Computed values

| compound | case | functional | remark | result |
|---|---|---|---|---|
| amorphous Al2O3 on cubic bixbyite In2O3(001) | O atom (bonded to 2 Al at 1.83 to 1.85 Å and 2 In at 2.26 to 2.34 Å; 4.0 Å from the defect's centre; at the interface) at an O vacancy with 2 N in place of 2 O beside it (charge +4; 0.9 Å into the amorphous Al2O3 from the interface) in a stack | hybrid DFT (HSE06) | one small model of the interface; includes a wider rearrangement of the stack; atoms move off their sites | ground-state intrinsic atomic orbital charge q_IAO of O -0.87 e |
| monoclinic zirconium dioxide | point defect Ag_{Zr}, charge +2, spin 1/2, about C1 symmetry, nucleus: O with 1 Ag at 2.10 Å and 3 Zr at 2.24 to 2.57 Å, 2.57 Å from the atom with the most spin | r2SCAN on HSE06 geometries | a lower, rearranged state exists; in a test radical the isotropic part was over 25% off the all-electron value | isotropic part of the ¹⁷O hyperfine tensor -15.2 MHz; ¹⁷O dipolar hyperfine coupling T (A∥ = a_iso + 2T) -11.8 MHz |
| bare Ir(111) slab | surface Ir atom (bonded to H and 9 Ir; level with the adsorbate-free surface's top heavy atom; one of 3 alike) beside the adsorbed product of the step OMe* → H2C=O* + H* (earlier: OMe is adsorbed alone), coverage 0.98 per nm² | r2SCAN on r2SCAN+rVV10 geometries | the product may have lower forms | Ir Bader charge (ground state) -0.03 e; Bader charge on Ir in the core-hole state, including the charge of the hole -0.18 e |
| AlN in the wurtzite structure with 25% Mg and 25% Hf cation substitution and with doped and dopant-free cation planes alternating along c | stress-free, Al24Mg12Hf12N48 cell, lowest unconstrained path found for polarization reversal in 48 formula units | HSE06 on r2SCAN+rVV10 geometries | not checked against measurements | activation barrier for ferroelectric switching 34.2 meV per formula unit |